r²SCAN+rVV10 gives an O atom (bonded to S) of intact adsorbed SO2 on bare (111)-oriented rhodium surface (adsorption density 1.01 nm⁻²) an O–S bond length of 1.45 angstrom and a vertical position with respect to the top non-H surface atom prior to adsorption of 3.0 angstrom.

r²SCAN+rVV10 predicts that an O atom (bonded to S) of gaseous thionyl chloride (SOCl2) (isolated molecule) has an O–S bond length of 1.44 angstrom.

r²SCAN+rVV10 gives an O atom (in CH3O3S; bonded to S; one of 2 alike) of the adsorbed product of the step OH* + MeSO3H → O3SMe* + H2O on amorphous SiO$_{2}$ bearing 4.1 OH groups per square nanometer (adsorption density 0.69 nm⁻²) (remark: one small patch, and a learned potential made the glass; the surface is metastable, as it has a lower form; the product may have lower forms) an O–S bond length of 1.43 angstrom and a vertical position with respect to the top non-H surface atom prior to adsorption of -1.0 angstrom.

r²SCAN+rVV10 gives an O atom (in ClOS; bonded to S, and to Hf of the surface) of reacted SOCl2 (split into ClO2S (with O from the slab, on Hf) and Cl (on Hf)) on amorphous HfO$_{2}$ bearing 6.7 OH groups per square nanometer (adsorption density 0.84 nm⁻²) (remark: one small patch, and a learned potential made the glass; other products may be lower) an O–S bond length of 1.52 angstrom, an oxygen–hafnium bond distance to the surface of 2.16 angstrom and a vertical position with respect to the top non-H surface atom prior to adsorption of -1.3 angstrom.

r²SCAN+rVV10 predicts that an O atom (in CH3OS; bonded to S, and to Mo of the surface) of reacted MeSO3H (split into CH3OS (on Mo), O (on Mo) and OH (on Mo)) on bare (110)-oriented molybdenum surface (adsorption density 0.89 nm⁻²) (remark: other products may be lower) has an O–S bond length of 1.60 angstrom, an oxygen–molybdenum bond distance to the surface of 2.13 angstrom and a vertical position with respect to the top non-H surface atom prior to adsorption of 2.1 angstrom.

r²SCAN+rVV10 gives an O atom (in CH3O3S; bonded to S; one of 2 alike) of reacted MeSO3H (split into CH3O3S (on Si) and H (on N)) on a-Si$_{3}$N$_{4}$ with 4.3 NH$_{2}$ sites and 4.3 NH sites per nm² of surface (adsorption density 0.86 nm⁻²) (remark: one small patch, and a learned potential made the glass; the surface is metastable, as it has a lower form; other products may be lower) an O–S bond length of 1.43 angstrom and a vertical position with respect to the top non-H surface atom prior to adsorption of 1.4 angstrom.

r²SCAN+rVV10 gives an O atom (bonded to S, and to Si of the surface) of intact adsorbed SOCl2 on pristine p(2×2)-reconstructed Si(100) with buckled dimers (adsorption density 0.85 nm⁻²) (remark: at best metastable, as a reacted form is lower; a bond of the surface opens) an O–S bond length of 1.62 angstrom, an oxygen–silicon bond distance to the surface of 1.75 angstrom and a vertical position with respect to the top non-H surface atom prior to adsorption of 0.7 angstrom.

r²SCAN+rVV10 predicts that an O atom (in OS; bonded to S, and to Cu of the surface) of reacted SOCl2 (split into OS (on Cu) and 2 × Cl (on Cu)) on bare (111)-oriented copper surface (adsorption density 1.14 nm⁻²) (remark: other products may be lower) has an O–S bond length of 1.60 angstrom, an oxygen–copper bond distance to the surface of 1.94 angstrom and a vertical position with respect to the top non-H surface atom prior to adsorption of 2.0 angstrom.

r²SCAN+rVV10 predicts that an O atom (in CH3O3S; bonded to S; accepting an H bond from O) of reacted MeSO3H (split into CH3O3S (on Zr) and H (on O)) on hydroxylated m-ZrO$_{2}$($\bar{1}$11) slab with 4.5 bridge-bonded OH per nm² of surface (adsorption density 0.75 nm⁻²) (remark: other products may be lower) has an O–S bond length of 1.44 angstrom, a H···A hydrogen-bond length (accepted from O) of 2.12 angstrom and a vertical position with respect to the top non-H surface atom prior to adsorption of 1.5 angstrom.